DFT results

compound & symmetry & method & result \\
\hline
InCl & P6$_3$mc & r2SCAN & net magnetic moment μ 0.00 μB/atom \\
LuAlO$_3$ perovskite & - & r2SCAN & bulk modulus 221 GPa \\
Ru$_3$Rh$_3$Ge$_8$ & I$\bar{4}$ & r2SCAN & density 8.96 g cm⁻³; formation energy with respect to competing phases 36 meV atom⁻¹; cohesion energy 5.11 eV/atom; density of states at the Fermi level 0.45 per eV per atom \\
Mg$_3$V$_6$C$_2$N$_6$ & P$\bar{3}$1m & PBEsol, at 300 K with vibrations & atomic volume at 300 K with phonon contributions (PBEsol) 9.52 Å3/atom \\